Calculated properties

rev-vdW-DF2//r2SCAN+rVV10 predicts that the reaction H(g) + Cl* → HCl(g) (abstraction by a radical) at a surface Si atom on Si(110) surface covered with adsorbed chlorine (cell cross-section 1.25 nm² parallel to the surface) (remark: r2SCAN+rVV10 missed its lab check on barriers; includes the strain of a crowded layer) has an activation energy from the adsorbed state of 0.07 eV, a transition-state energy relative to the separated reactants of -0.01 eV, a backward barrier from the adsorbed products of 1.29 eV and an effective energy barrier including the desorption step (largest climb from any state to any later state) of 0.22 eV.
r2SCAN+rVV10 predicts that the reaction Mo(CO)6 → MoC6O6* (in which the surface's Si-N bond parts) on a-Si3N4 (F: 4.3 nm⁻², NH: 4.3 nm⁻²) (cell footprint 1.16 nm²) (remark: this method missed its lab check on barriers; its edge-sharing tetrahedra may be unusually reactive; one patch of a glass that a learned potential made; the slab has a lower form) has an activation barrier from the adsorbed state of 2.05 eV and a transition-state energy relative to the separated reactants of 1.45 eV.
r2SCAN+rVV10 gives the reaction C3H9OSi* + H2 → C3H10OSi + H* at a full inhibitor layer of (diethylamino)trimethylsilane (bound by SiMe3(NEt2) + H* → SiC3H9* + C4H11N; 2.7 per nm²) on amorphous Al2O3 with 7.2 OH per nm² (1.11 nm² cell) (remark: this method missed its lab check on layers' densities and losses; one patch of a glass that a learned potential made; the slab has a lower form) an activation barrier from the adsorbed state of 1.63 eV, a transition-state energy relative to the separated reactants of 1.57 eV, a ΔE_rxn (separated reactants → adsorbed products) of 0.97 eV, an E(separated products) − E(separated reactants) of 2.24 eV and an energy required to desorb the gaseous product of 1.27 eV.
r2SCAN+rVV10 gives the etch step *Hf + *OH + HBr(g) → *Hf-Br + H2O(g) (HBr turning OH into H2O) on aminated monoclinic HfO2(001) with 3.8 nm⁻² of bridging NH2 and 3.8 nm⁻² of bridging OH (simulation cell with a 1.06 nm² cross-section parallel to the surface) (remark: not checked against measurements; a lower path may exist; the surface is metastable, as it has a lower form) an activation energy from the adsorbed state of 0.06 eV and a transition-state energy relative to the separated reactants of -0.27 eV.
ωB97M-V//r2SCAN+rVV10 with a CCSD(T) cluster correction predicts that the reaction C2H2(g) → C2H2* (addition to dangling bonds; one C atom bonds to each site) at the two atoms of one dimer (bare Ge and bare Ge) on otherwise chlorine-terminated Si(001) 2x1 surface (cell cross-section 2.36 nm² parallel to the surface) (remark: r2SCAN+rVV10 missed its lab check on barriers) has an activation energy from the adsorbed state of 0.37 eV, a transition-state energy relative to the separated reactants of -0.34 eV and an energy barrier of the reverse step of 1.88 eV.
r2SCAN+rVV10 predicts that the reaction O-H* + O-GaEt2* → (O)2GaEt* + C2H6 (later ligand exchange; following O-H* + GaEt3 → O-GaEt2* + C2H6; the grafted Ga is bonded to one O and one OH of the surface) on amorphous SiO2 with 4.1 OH per nm² (1.45 nm² cell) (remark: this method missed its lab check on barriers; one patch of a glass that a learned potential made) has a ΔE‡ of 1.03 eV and a backward barrier from the adsorbed products of 1.61 eV.
RPBE//r2SCAN+rVV10 predicts that the ligand transfer F* + Al(CH3)3 → CH3* + AlF(CH3)2, which hands CH3 to a top Ga atom (originally bonded to 3 F and 2 O; already with 2 CH3 in place of as many F; already 2.8 Å from its original site) on fluorinated β-Ga2O3(010), with 11.6 F per nm² (1.37 nm² cell) (remark: r2SCAN+rVV10 missed its lab check on barriers; a barrierless path may exist; a higher saddle may lie on the way; a lower path may exist; a surface atom is also pulled from its site; the surface is metastable, as it has a lower form) has an activation energy from the adsorbed state of 1.24 eV, a transition-state energy relative to the separated reactants of 1.16 eV and a backward barrier from the adsorbed product state of 0.89 eV.